Calculated properties

Q: What does HSE06 give for Er on Al's site in YAG (Y3Al5O12) (space group Ia-3d) (on the 16a site with 6 O neighbours at a mean 1.92 Å) (remark: this charge state isn't settled)?
A: The distance from the Er atom to its nearest neighbour, O (charge +1) is 2.17 Å, the displacement of the Er atom from the lattice site (charge +1) is 0.06 Å, the distance from the Er atom to its nearest neighbour, O (charge 0) is 2.18 Å and the displacement of the Er atom from the lattice site (charge 0) is 0.00 Å.

Q: What does DD-RSH-CAM give for the point defect Er_Zr in HfO4Zr (space group P-1) (alloy with ordered site occupancies)?
A: The distance from the Er atom to its nearest neighbour, O (charge +1) is 2.17 Å, the displacement of the Er atom from the lattice site (charge +1) is 0.20 Å, the distance from the Er atom to its nearest neighbour, O (charge -1) is 2.17 Å and the displacement of the Er atom from the lattice site (charge -1) is 0.04 Å.